r2SCAN on HSE06 geometries run on tetragonal SrTiO3 [I4/mcm], Mn on Ti's site, charge 0, spin 3/2, about C1 symmetry, nucleus: Ti with 6 O at 1.87 to 2.04 Å, 3.87 Å from the atom with the most spin, mean of 3 alike (remark: not checked against measurements; some of the distortion may be the host's own; its structure isn't quite that of the measured centre) finished: ⁴⁷Ti quadrupolar coupling constant = 11.0 MHz
PBEsol on HSE06 geometries run on AlN, Ti(Al)-Y(Al) complex, charge -1, spin 1, about Cs symmetry, nucleus: Ti with 5 N at 2.04 to 2.69 Å, part of the defect and with the most spin (remark: not checked against measurements) finished: ⁴⁷Ti quadrupolar coupling constant = 5.06 MHz